Calculated properties

trigonal Bi2CaMg2 (P-3m1, no. 164), -0.75% biaxial strain in the (0001) plane
functional: r²SCAN
energy relative to the unstrained structure: 1.019 meV/atom
mean in-plane normal stress in the tension-positive convention: -0.710 GPa

tetragonal Br5Cs2IZr (I4mm, no. 107), +1.6% biaxial strain in the (100) plane
functional: GGA-PBEsol
energy relative to the unstrained structure: 1.187 meV/atom
mean in-plane normal stress in the tension-positive convention: 0.313 GPa

RbTlCuAuI4 (C2), -1% uniaxial strain along [100]
functional: rev-vdW-DF2
energy relative to the unstrained structure: 0.300 meV/atom
uniaxial stress σ (positive in tension): -0.256 GPa

monoclinic AuLaSe2 (C2/m, no. 12), -1% biaxial strain in the (001) plane
functional: SevenNet-0 (machine-learned potential)
energy relative to the unstrained structure: 0.769 meV/atom
mean in-plane normal stress in the tension-positive convention: -0.387 GPa

monoclinic AlGaIn4N6 (Pm, no. 6), +2% uniaxial strain along [100]
functional: r²SCAN
energy relative to the unstrained structure: 3.341 meV/atom
uniaxial stress σ (positive in tension): 3.909 GPa

rhombohedral Bi2S3Sb2Te3 (R-3m, no. 166), +6.75% shear strain between [1-100] and [0001]
functional: r2SCAN+D3(BJ)
energy relative to the unstrained structure: 9.005 meV/atom
τ_shear: 1.497 GPa

In2TiF6 (C2/m), +3% shear strain between [001] and [010]
functional: PET-MAD-S 1.6 (machine-learned potential)
energy relative to the unstrained structure: 0.125 meV/atom
τ_shear: 0.057 GPa

TiPtAl (P63/mmc), +1.2% uniaxial strain along [11-20]
functional: EAM (force field)
energy relative to the unstrained structure: 0.733 meV/atom
uniaxial stress σ (positive in tension): 1.216 GPa

tetragonal AlInN2 (P-4m2, no. 115), +1% uniaxial strain along [100]
functional: PET-OMat-S (machine-learned potential)
energy relative to the unstrained structure: 0.884 meV/atom
uniaxial stress σ (positive in tension): 2.153 GPa

monoclinic Pb4SeSnTe4 (C2/m, no. 12), +2% uniaxial strain along [001], other dimensions held
functional: MACE-MPA-0 (machine-learned potential)
energy relative to the unstrained structure: 2.345 meV/atom
uniaxial stress σ (positive in tension): 1.109 GPa

tetragonal Ir2VZn (P4/mmm, no. 123), +2% biaxial strain in the (001) plane
functional: r²SCAN
remark: doubtful
energy relative to the unstrained structure: 10.09 meV/atom

tetragonal At3Ga2 (I4_1/amd, no. 141), -1.5% biaxial strain in the (110) plane
functional: r²SCAN
energy relative to the unstrained structure: 1.473 meV/atom
mean in-plane normal stress in the tension-positive convention: -0.433 GPa

ZrSn2S4Se2 (Cm), +1.5% biaxial strain in the (010) plane, other dimensions held
functional: r2SCAN+D3(BJ)
energy relative to the unstrained structure: 2.548 meV/atom
mean in-plane normal stress in the tension-positive convention: 1.070 GPa

monoclinic GeSi3 (P2/m, no. 10), -1% biaxial strain in the (010) plane
functional: GFN1-xTB (tight binding)
energy relative to the unstrained structure: 2.292 meV/atom
mean in-plane normal stress in the tension-positive convention: -1.636 GPa

pyrochlore-type O7Sc2Si2, -3% biaxial strain in the (111) plane, other dimensions held
functional: GGA-PBEsol
energy relative to the unstrained structure: 33.82 meV/atom
mean in-plane normal stress in the tension-positive convention: -21.41 GPa

tetragonal LaPt2TiZn (I-4m2, no. 119), +0.75% biaxial strain in the (100) plane
functional: SevenNet-l3i5 (machine-learned potential)
energy relative to the unstrained structure: 0.491 meV/atom
mean in-plane normal stress in the tension-positive convention: 0.522 GPa

monoclinic CuH2K (C2/m, no. 12), +1% uniaxial strain along [001]
functional: GGA-PBEsol
energy relative to the unstrained structure: 0.176 meV/atom
uniaxial stress σ (positive in tension): 0.373 GPa

cinnabar (HgS) (P3_221, no. 154), +2.25% shear strain between [0001] and [1-100]
functional: r2SCAN+D3(BJ)
energy relative to the unstrained structure: 0.727 meV/atom
τ_shear: 0.434 GPa

ZnInAsSe (R3m), +0.5% biaxial strain in the (0001) plane
functional: GGA-PBEsol
energy relative to the unstrained structure: 0.275 meV/atom
mean in-plane normal stress in the tension-positive convention: 0.575 GPa

L21 Co2GaMn, -2% biaxial strain in the (111) plane
functional: PET-OMat-S (machine-learned potential)
energy relative to the unstrained structure: 13.65 meV/atom
mean in-plane normal stress in the tension-positive convention: -9.976 GPa

trigonal O6Ru2Sr (P-31m, no. 162), +1.6% biaxial strain in the (10-10) plane
functional: r2SCAN+rVV10
energy relative to the unstrained structure: 2.478 meV/atom
mean in-plane normal stress in the tension-positive convention: 1.934 GPa

monoclinic Pb4SSe2Te (Cm, no. 8), +2% uniaxial strain along [001]
functional: GFN1-xTB (tight binding)
energy relative to the unstrained structure: 1.805 meV/atom
uniaxial stress σ (positive in tension): 0.664 GPa

rhombohedral AlIn3Se6 (R3, no. 146), -0.75% biaxial strain in the (0001) plane
functional: SevenNet-0 (machine-learned potential)
energy relative to the unstrained structure: 0.671 meV/atom
mean in-plane normal stress in the tension-positive convention: -0.593 GPa

rhombohedral Se6Ti2Zr (R-3, no. 148), +3% biaxial strain in the (0001) plane
functional: r2SCAN+D3(BJ)
energy relative to the unstrained structure: 16.87 meV/atom
mean in-plane normal stress in the tension-positive convention: 3.814 GPa

Sn2PbGeSe2Te2 (Pm), -1.6% biaxial strain in the (001) plane
functional: LDA
energy relative to the unstrained structure: 3.634 meV/atom
mean in-plane normal stress in the tension-positive convention: -1.230 GPa

rhombohedral CN2Zn (R-3m, no. 166), -0.8% biaxial strain in the (11-20) plane
functional: r²SCAN
energy relative to the unstrained structure: 1.240 meV/atom
mean in-plane normal stress in the tension-positive convention: -2.423 GPa

double perovskite GeLa2MgO6, +2% uniaxial strain along [11-20]
functional: r²SCAN
energy relative to the unstrained structure: 3.511 meV/atom
uniaxial stress σ (positive in tension): 4.853 GPa

monoclinic CaHfNa2Te4 (P2/m, no. 10), -1.6% biaxial strain in the (001) plane
functional: rev-vdW-DF2
energy relative to the unstrained structure: 3.337 meV/atom
mean in-plane normal stress in the tension-positive convention: -1.115 GPa

rhombohedral GePTe3 (R-3, no. 148), +1.5% biaxial strain in the (0001) plane
functional: LDA
energy relative to the unstrained structure: 3.417 meV/atom
mean in-plane normal stress in the tension-positive convention: 1.278 GPa

epsilon-InSe (P-6m2), +3.38% shear strain between [1-100] and [0001]
functional: vdW-DF2
energy relative to the unstrained structure: 0.690 meV/atom
τ_shear: 0.184 GPa

tetragonal Al2SiTe (I-42d, no. 122), +1.5% shear strain between [001] and [100]
functional: rSCAN
energy relative to the unstrained structure: 0.776 meV/atom
τ_shear: 0.627 GPa

tetragonal scheelite BiO4V, +1% uniaxial strain along [001]
functional: MACE-MPA-0 (machine-learned potential)
energy relative to the unstrained structure: 0.484 meV/atom
uniaxial stress σ (positive in tension): 1.164 GPa